First-principles data

compound; space group; system; experiment; functional; remark; result
hexagonal Eu; P63/mmc; (0001) facet, slab thickness = 12.2 Å; Eu (bcc, Im-3m): work function 2.5 eV; GGA-PBEsol; -; WF 2.83 eV
orthorhombic Ta11Nb; Cmmm; (010) facet, slab thickness = 20.9 Å; -; r²SCAN+SOC; doubtful: it includes the strain energy of another functional's geometry; E_surf 2.61 J/m2